optB88-vdW//rev-vdW-DF2 gives the reaction CH3C(CH)C(CH)CH3* + O* → CH3C(C)C(CH)CH3* + OH* on Ru(10-11) (remark: not checked against measurements) a reaction energy with each species adsorbed separately of -0.04 eV.
RPBE//rev-vdW-DF2 predicts that the MoBr(a) → Mo(a) + Br(a) dissociation step on the Mo(321) facet (remark: this method puts whole depositions too far uphill) has a reaction energy with each species adsorbed separately of -0.06 eV.